Simulation summary

HSE06 run on In2GaBAlSb5 (C2) (remark: doubtful: it includes the strain energy of another functional's geometry) finished: excess enthalpy over a mechanical mixture of C2221 In2Ga2AlSb5 and C2221 In2B2AlSb5 = -7.700 meV per atom